Simulation summary

1. CuPt-ordered InGaAs2 (R3m), V_{As}× (next to 1 Ga and 3 In), vs. pure elements, 28 atoms/cell: DFT (PBEsol) formation enthalpy 1.91 eV
2. diamond cubic Si (Fd-3m), neutral H interstitial, 32-atom cell, from the pure elements: PBE+D2 (remark: doubtful: it includes the strain energy of another functional's geometry) formation enthalpy 1.39 eV
3. SiO2 (P6_322), Li_{i}×, 36-atom host supercell, O-rich regime: r2SCAN meta-GGA (remark: doubtful: it includes the strain energy of another functional's geometry) formation enthalpy 2.05 eV
4. Cd2ZnS3 (Cmc2_1), V_{Cd}× (site 2 of 2), vs. pure elements, 24 atoms/cell: DFT-LDA (remark: doubtful: it includes the strain energy of another functional's geometry) formation enthalpy 4.36 eV
5. periclase (MgO), V_{Mg}×, 54-atom host supercell, O-rich regime: PBEsol+D3(BJ) (remark: doubtful: it includes the strain energy of another functional's geometry) formation enthalpy 3.33 eV
6. GeSi2C2Sn (I-4m2), V_{C}×, vs. pure elements, 30 atoms/cell: r2SCAN meta-GGA formation enthalpy 0.16 eV
7. TaSSe (P3m1), neutral Se vacancy (site 1 of 4), 36-atom cell, from the pure elements: PBE+D3(BJ) formation enthalpy 2.88 eV
8. Si6Ge5C (Cm), V_{Si}× (site 3 of 4), vs. pure elements, 36 atoms/cell: r2SCAN meta-GGA formation enthalpy 2.16 eV
9. In2AlSb3 (P3m1), V_{In}× (site 1 of 2), vs. pure elements, 24 atoms/cell: PET-OMat-S (machine-learned potential) formation enthalpy 2.17 eV
10. BiSbSe3 (R3m), Bi_{Sb}×, in-plane strain: -0.5% biaxial, plane: (0001), cell size: 35 atoms, μi = μi(pure element): PBE+D3(BJ) formation enthalpy -0.34 eV
11. wurtzite SnC, V_{C}×, 36-atom host supercell, Sn-rich regime: MACE-MPA-0 (machine-learned potential) formation enthalpy 1.23 eV
12. V2FePd (P4/mmm), neutral V-on-Fe antisite, 32-atom cell, from the pure elements: PW91 (remark: doubtful: it includes the strain energy of another functional's geometry) formation enthalpy 0.60 eV
13. Ga5BAs6 (Pmm2), B_{As}× (site 1 of 4), vs. pure elements, 24 atoms/cell: PET-MAD-S 1.6 (machine-learned potential) formation enthalpy 2.54 eV
14. InGa3AlN5 (Cm), neutral Ga vacancy (site 1 of 3), 30-atom cell, from the pure elements: MACE-MPA-0 (machine-learned potential) formation enthalpy 6.70 eV
15. CdZnSnO4 (Imma), neutral Cd-on-Sn antisite, 28-atom cell, from the pure elements: MACE-MPA-0 (machine-learned potential) formation enthalpy 3.59 eV
16. Ta5NbC3N3 (Imm2), V_{N}× (next to 5 Ta), vs. pure elements, 36 atoms/cell: PET-MAD-S 1.6 (machine-learned potential) formation enthalpy 2.86 eV
17. InGaNAs (P3m1), In_{Ga}× (next to 1 N), vs. pure elements, 32 atoms/cell: PET-MAD-S 1.6 (machine-learned potential) formation enthalpy 1.08 eV
18. Mg2CdZnO4 (P4mm), Mg_{Cd}×, vs. pure elements, 32 atoms/cell: PBEsol+D3(BJ) (remark: doubtful: it includes the strain energy of another functional's geometry) formation enthalpy -3.58 eV
19. Mo2Se3Te (P-3m1), V_{Mo}× (next to 6 Se), vs. pure elements, 36 atoms/cell: DFT (PBE) (remark: doubtful: it includes the strain energy of another functional's geometry) formation enthalpy 5.15 eV
20. MnAs2O6 (P-31m), Mn_{i}×, vs. pure elements, 27 atoms/cell: DFT (PBEsol) (remark: doubtful: it includes the strain energy of another functional's geometry) formation enthalpy 2.11 eV
21. NiCuZn2 (Pmmm), V_{Zn}×, vs. pure elements, 32 atoms/cell: r2SCAN meta-GGA (remark: doubtful: it includes the strain energy of another functional's geometry) formation enthalpy 1.45 eV
22. SrNi2As2 (I4/mmm), neutral As interstitial, under +1.2% of biaxial strain in the (001) plane (on the ordered crystal's own axes), 25-atom cell, from the pure elements: SevenNet-l3i5 (machine-learned potential) formation enthalpy 1.95 eV
23. Ge3Si (R-3m), V_{Si}×, 32-atom host supercell, Ge-rich regime: rev-vdW-DF2 (remark: doubtful: it includes the strain energy of another functional's geometry) formation enthalpy 1.83 eV
24. Ga2Te5 (I4/m), V_{Te}× (3-fold site), 28-atom host supercell, Te-rich regime: DFT (PBEsol) formation enthalpy 1.90 eV
25. wurtzite AlN (P63mc), neutral N vacancy, 36-atom cell, N-rich: MACE-MPA-0+D3(BJ) (machine-learned potential) formation enthalpy 5.65 eV
26. HfTaC2 (R-3m), neutral C vacancy, 28-atom cell, from the pure elements: PET-OMAD-S (machine-learned potential) formation enthalpy 1.36 eV
27. Ge7Si (Amm2), neutral Si vacancy, 32-atom cell, Si-rich: SevenNet-0 (machine-learned potential) formation enthalpy 1.12 eV
28. Sn4GeSeTe4 (Cm), neutral Ge-on-Te antisite (site 3 of 4), 30-atom cell, from the pure elements: RPBE (remark: doubtful: it includes the strain energy of another functional's geometry) formation enthalpy 1.05 eV
29. SnGe4STe4 (Cm), neutral Ge-on-Te antisite (site 1 of 4), 30-atom cell, from the pure elements: DFT (PBEsol) (remark: doubtful: it includes the strain energy of another functional's geometry) formation enthalpy 1.79 eV
30. Ge11C (P3m1), neutral Ge vacancy (site 11 of 11), 36-atom cell, C-rich: MACE-MPA-0 (machine-learned potential) formation enthalpy 1.88 eV
31. Si7Ge (Cm), V_{Ge}×, 32-atom host supercell, Si-rich regime: optB88-vdW (remark: doubtful: it includes the strain energy of another functional's geometry) formation enthalpy 3.31 eV
32. Hf3SnSe2S6, V_{Se}× in a sheet, vs. pure elements, 36 atoms/cell: PET-OMat-S (machine-learned potential) formation enthalpy 1.12 eV